Simulation summary

rev-vdW-DF2 predicts that loss of the acetylacetonate ligand from Al(acac)(CH3)2* giving Al(CH3)2* + acac* on Mo(111) (acac: acetylacetonate) has an Al–O distance in the transition state, breaking bond of 2.89 Å, an abs(ν_imag) at the TS, rigid slab of 58 cm-1 and a ZPE correction to the forward barrier of 0.01 eV.
rev-vdW-DF2 predicts that the reaction Al(hfac)Cl2* → AlCl2* + hfac* on Al/Cu-terminated η2-CuAl(001) (axes b < c < a) (hfac: hexafluoroacetylacetonate) has an Al–O distance in the transition state, breaking bond of 4.89 Å, an abs(ν_imag) at the TS, rigid slab of 89 cm-1, a q_ads(TS), net Bader charge of -2.84 e and a ZPE correction to the forward barrier of -0.06 eV.